{"formula": "amorphous In-Ga-O with In:Ga = 2:1", "case": "O atom (bonded to 2 In and 1 Ga; 2.98 Å from the defect) at an O vacancy holding one H (charge -1; as H on metal; the missing O was bonded to 2 In and 1 Ga; nearest metals Ga at 1.8 Å, In at 2.0 Å, In at 2.4 Å, In at 3.4 Å and In at 3.5 Å)", "xc": "r2SCAN meta-GGA", "remark": "not checked against measurements; a learned potential made the glass; it may ionize in a larger cell; metals trap two of the electrons, and in HSE06 such forms are almost never as stable as charge +1; includes a lasting rearrangement of the glass; without the cell's charged background, about 0.2 eV higher per unit of positive charge; with the core hole its sign may differ", "initial-state O 1s binding energy relative to the average for oxygen in the defect-free film [eV]": 0.48, "initial-state contribution to the O 1s binding energy shift, referenced to the same atom with no defect present [eV]": 0.04}
{"formula": "RuSi", "sg": "Pm-3m", "case": "biaxial tension, εxx = εyy, σzz = 0, z ⊥ (111)", "xc": "DFT (PBEsol)", "remark": "past the first instability in r2SCAN", "average in-plane true stress at 18% biaxial strain [GPa]": 37.8, "average in-plane true stress at 20% biaxial strain [GPa]": 38.2, "average in-plane true stress at 22% biaxial strain [GPa]": 38.2, "average in-plane true stress at 24% biaxial strain [GPa]": 37.8, "average in-plane true stress at 26% biaxial strain [GPa]": 37.1}
{"formula": "the reaction SiHCl3* → SiCl3* + H* on Si-terminated TaSi2(10-12) precovered with 15.7 F per nm²", "case": "1.53 nm² cell", "xc": "rev-vdW-DF2", "remark": "this method missed its lab check on clean surfaces' barriers; the surface itself rearranges; the layer rearranges into a lower form than its reference; the layer has a lower arrangement that the search missed; counts from the reactant's rearranged layer; the top may be too high, as its layer is in a higher form than the reactant's; the search may have missed a lower arrangement of the layer; may include a further rebuilding of the surface", "energy barrier for the surface reaction from the adsorbed initial state [eV]": 2.05}
{"formula": "the gas-phase dissociative electron attachment e⁻ + AsH(OiPr)2 → AsH(OiPr) + OiPr⁻", "xc": "PBE0-D3(BJ)//ωB97X-D3(BJ)", "remark": "not checked against measurements", "Eth (thermochemical, 0 K) [eV]": 1.37}
{"formula": "zinc blende GaAs", "sg": "F-43m", "case": "vacancy–silicon complex (V(As)–Si(As)), charge -1, spin 1/2, about C1 symmetry, nucleus: As with 4 Ga at 2.45 to 2.49 Å, 2.49 Å from the atom with the most spin", "xc": "PBEsol on HSE06 geometries", "remark": "this charge is never the stable one; the isotropic part lacks core polarization; in a test radical the isotropic part was over 25% off the all-electron value", "⁷⁵As isotropic hyperfine coupling constant a_iso [MHz]": 114, "axial hyperfine interaction parameter b for ⁷⁵As (where A∥ = a + 2b) [MHz]": 15.0}
{"formula": "zinc blende ZnSe", "case": "hydrogen–hydrogen complex (H(i)–H(i)), charge 0, atom: Zn with 4 Se at 2.44 to 2.46 Å, 4.6 Å from the defect", "xc": "HSE06 ΔSCF on r2SCAN geometries", "remark": "such values missed their lab check, which had only other elements", "Zn 2p core-electron binding energy shift (ΔCEBE) relative to the pristine lattice [eV]": -0.02}
{"formula": "amorphous La2Hf2O7", "case": "reaction La-O + HF → La-F + H-O of one molecule with one La-O bond, at one 2.55 Å bond picked as typical, with the attacked La bonded to 8 O, and the leaving O to 1 Hf and 3 La at angles of 90°, 102° and 103° to the bond", "xc": "r2SCAN+rVV10", "remark": "a learned potential made the glass; other bonds change too; the molecule falls apart with no barrier; the attacked bond doesn't fully break", "ZPE correction to ΔE_rxn (relative to the separated gas molecule and glass) [eV]": 0.11}
{"formula": "AlH(CH3) adsorbed on Al-terminated RuAl(100) precovered with 2.5 (EtCp) per nm²", "case": "1.61 nm² cell", "xc": "rev-vdW-DF2", "remark": "this method missed its lab check on clean surfaces; the layer rearranges into a higher form than its reference, and a lower one may exist; the search may have missed a lower arrangement of the layer; the clean surface's cell may differ in width", "change in adsorption energy relative to the clean surface (positive = weaker binding) [eV]": 0.17}
{"formula": "La,Nb co-doped antipolar orthorhombic Pbca ZrO2 with 6.25% La and 6.25% Nb on the cation sites", "case": "Zr28La2Nb2O64 SQS supercell, one configuration, matched to the polar phase's (001) plane at 0% biaxial strain, own lowest-energy orientation", "xc": "r2SCAN meta-GGA", "remark": "not checked against measurements", "computed energy gap (counting any defect levels) [eV]": 3.5}
{"formula": "a-Ga2O3", "case": "O atom (bonded to 3 Ga; 3.05 Å from the defect) at an O vacancy (charge 0; the missing O was bonded to 3 Ga; nearest metals Ga at 1.4 Å, Ga at 1.5 Å, Ga at 2.8 Å, Ga at 3.2 Å and Ga at 3.3 Å)", "xc": "HSE06 on r2SCAN geometries", "remark": "such values missed their lab check; a learned potential made the glass", "C_Q(¹⁷O) [MHz]": 6.25}
{"formula": "near-interface O vacancy in SiO2/Si(111)", "case": "a-SiO2 side, 0.6 Å from interface 1, site with 2 Si nearest neighbors", "xc": "HSE06 hybrid DFT", "remark": "one site in one model; this method missed its lab check", "effective correlation energy U (negative for negative-U behavior), charge state +1 [eV]": -0.63}
{"formula": "4H-SiC(0001), with one H on each top Si atom", "case": "reaction Si-H* + AlMe3 → Si-AlMe2* + CH4 (ligand exchange on a hydrogen-ended surface), 0.98 nm² cell", "xc": "HSE06-D3(BJ)//r2SCAN+rVV10", "remark": "on the hexagonally stacked one of this polytype's two terraces", "lowest unoccupied eigenvalue of the final-state slab (E_vac = 0, any gas-phase product removed) [eV]": -2.89}
{"formula": "clean p(2×2)-reconstructed Si(100) surface with asymmetric dimers", "case": "band of the bend of CH bonded to two C and Hf (mixed with the C-C stretch of CH bonded to two C and Hf; the 4th highest in wavenumber of 6 such; 2 modes per cell) at the reacting site after the step HfCp(NMe2)3 → Hf(C5H5)(NMe2)2* + NMe2*, 1.2 nm² per periodic cell", "xc": "DFT (PBEsol)", "remark": "the product may have lower forms", "intensity-weighted band centre (harmonic) [cm^-1]": 1004}
{"formula": "amorphous Ta2O5", "case": "reaction Ta-O + HCl → Ta-Cl + H-O of one molecule with one Ta-O bond, at one 1.9 Å bond picked as typical, with the attacked Ta bonded to 6 O, and the leaving O to 2 Ta at an angle of 141° to the bond", "xc": "PBE0-D3(BJ) on r2SCAN+rVV10 geometries", "remark": "a learned potential made the glass", "computed Eg(Γ) before the molecule arrives [eV]": 5.52}
{"formula": "rhombohedral perovskite LaAlO3", "case": "substitutional strontium on the lanthanum site (Sr(La)), μ_tot(q = +1) = 2 μB, μ_tot(q = 0) = 1 μB", "xc": "HSE06 hybrid DFT", "remark": "such values missed their lab check", "Franck–Condon relaxation energy in charge state 0 after a vertical transition from charge state +1 [eV]": 0.93}
{"formula": "gas-phase dissociative ionization e⁻ + MoO2H(iPr-amd) → MoO2H + iPr-amd⁺ (rearranged) + 2 e⁻", "case": "iPr-amd: N,N'-diisopropylacetamidinato", "xc": "PBE0-D3(BJ)//ωB97X-D3(BJ)", "remark": "not checked against measurements", "Eth (thermochemical, 0 K) [eV]": 10.18}
{"formula": "gas-phase reaction between VCl4 and atomic H yielding VCl3 and HCl by abstraction", "xc": "transition-state theory with Eckart tunneling on r2SCAN-D4//ωB97X-D3(BJ)", "remark": "not checked against measurements", "common logarithm of the high-pressure limiting rate coefficient in cm³ molecule⁻¹ s⁻¹ at 200 °C": -8.9, "common logarithm of the high-pressure limiting rate coefficient in cm³ molecule⁻¹ s⁻¹ at 400 °C": -9.0}
{"formula": "a-SiO2 carrying 1.4 free OH nm⁻²", "case": "reaction Si(OiPr)2* + iPrOH(g) → Si(OiPr)3* + H* (on O) at a top Si atom (originally bonded to 4 O), 1.45 nm² slab cell", "xc": "ωB97M-V//r2SCAN+rVV10", "remark": "not checked against measurements; a state may be metastable; another Si also takes a fifth neighbour, which the equation doesn't show; one patch of a glass that a learned potential made; the site is in a strained three-membered ring; the surface is metastable, as it has a lower form", "reaction energy for uptake of the ligand [eV]": -0.70}
{"formula": "Al(CH3)F* dissociation to Al(CH3)* + F* at the (111) surface of platinum", "xc": "harmonic transition-state theory on r2SCAN+rVV10//rev-vdW-DF2", "remark": "the same calculation in rev-vdW-DF2 missed its lab check on barriers", "log10 of the reverse rate coefficient in s⁻¹ per surface site at 300 °C, for unit coverages of the reacting species": 11.2}
{"formula": "pristine Ta(110)", "case": "ordered monolayer of the sulfonic acid C8H18O3S (R-SO3H → RSO3* + ½ H2, R = octyl), 4.35 molecules per square nanometre, with 1 in the computational cell", "xc": "optB88-vdW on rev-vdW-DF2 geometries", "remark": "this kind of calculation missed its lab check; such changes were mostly too negative; noisy by about 0.05 eV; its size may be too small, as electrons can leak through the layer", "overlayer-induced change in work function ΔW [eV]": -3.41}
{"formula": "β-phase Si3N4 (0001) surface with areal densities of 6.0 NH2/nm² and 6.0 NH/nm²", "case": "band of the symmetric Mo-F stretch of F bonded to Mo (mixed with the motion of the slab's own bonds; one mode per cell) at the reacting site after the step N-H* + MoF6 → N-MoF5* + HF, 1.5 nm² per periodic cell", "xc": "r2SCAN+rVV10", "remark": "other bonds also changed, which the equation doesn't show; the product may have lower forms", "average bond length for the stretching mode [Å]": 1.897, "Cartesian spring constant between the bonded atoms along the internuclear axis [eV/Å²]": 17.8}
{"formula": "Hf segregated to the coincidence interface between Mo(001) and TiN(001)", "case": "one solute atom per 0.79 nm², with TiN strained -0.7% and -0.7% to fit a 8:9 surface-cell match at 45° rotation", "xc": "DFT (PBEsol)", "remark": "the same calculation in r2SCAN missed its lab check; an idealized interface, with no sites tried inside the TiN", "effect of solute on work of separation, per solute atom, Rice-Wang (positive = cohesion-enhancing, negative = embrittling), Mo-side fracture surface carrying the solute [eV]": 0.27}
{"formula": "amorphous indium gallium zinc oxide with an atomic ratio of In:Ga:Zn = 3:1:2", "case": "Ga atom (bonded to 4 O; 2.27 Å from the defect) at interstitial H (charge -1; as a hydroxyl; nearest metals Ga at 2.3 Å, Zn at 2.6 Å, In at 2.7 Å, Ga at 2.8 Å and In at 2.8 Å)", "xc": "HSE06 on r2SCAN geometries", "remark": "such values missed their lab check; a learned potential made the glass; it may ionize in a larger cell; metals trap two of the electrons, and in HSE06 such forms are almost never as stable as charge +1; the sign means little, as η is near 1", "⁷¹Ga C_Q [MHz]": 13.5}
{"formula": "bare monoclinic HfO2(-111)", "case": "band of the rock of CH3 bonded to Si (mixed with the antisymmetric Si-C stretch of CH3 bonded to Si; the 2nd highest in wavenumber of 3 such; 2 modes per cell) at the reacting site after the step SiMe3Cl → SiMe3* + Cl*, 1.3 nm² cell", "xc": "rev-vdW-DF2", "remark": "such values missed their lab check in r2SCAN+rVV10; the product may have lower forms", "intensity-weighted band centre (harmonic) [cm^-1]": 739}